Computed values

PBEsol gives K3H2F in Immm (at 1.5 GPa) a lowest optical phonon at the zone centre (negative if imaginary) of 103.7 cm⁻¹.
PBEsol gives Ba3ZrAl2O9 (barium zirconium aluminum oxide) in P-3m1 a bulk modulus of 151 GPa.
HSE03+SOC predicts that Ta2GaC (tantalum gallium carbide) in R3m has a calculated band gap of 0.00 eV.
DD-RSH-CAM gives In2P2S2Te3Se3 in P1 a calculated band gap of 1.96 eV.
PBEsol predicts that HfNbSi2CGe3 in Cm has a formation energy of 0.05 eV per atom.
vdW-DF3-opt2 gives intermetallic YZn2Ga2 in I4/mmm (under 3 GPa pressure) a calculated band gap of 0.00 eV.
HSE06 gives intermetallic TiMnAlGa in I4/mmm (remark: doubtful) a formation energy of -0.33 eV per atom.
HSE06 predicts that Sn2Pb3Si3 (tin lead silicide) in R3m has a density of states within about 0.2 eV of the Fermi level of 0.315 states/eV per atom.
PBEsol gives MgB2Se2S2 in Cm a shear modulus (Hill average) of 23.03 GPa, a Young's modulus (Hill average) of 57.29 GPa, a highest zone-centre vibration of the computed cell of 757.2 cm⁻¹, an energy of mixing from MgB2S4 and MgB2Se4 in the I4/m structure of 5.607 meV/atom, a Poisson's ratio (Hill average) of 0.244 and a longitudinal speed of sound in a polycrystal of 4.424 km/s.
r²SCAN gives Ni6Ga4AlSi (nickel gallium aluminum silicide) in I4/mmm a density of states within about 0.4 eV of the Fermi level of 0.380 states/eV per atom.
HSE06 gives AuSbSe2 in R-3m a density of 6.484 g/cm³, a mean distance to the nearest neighbour of 2.516 Å, a lattice constant a of 4.265 Å, a lattice constant c of 23.25 Å and a mean distance from the Sb site to its 6 nearest neighbours of 2.871 Å.
mBJ gives Ga2SSe2 in Imm2 a hole mass (harmonic mean over directions) of 1.371 m_e.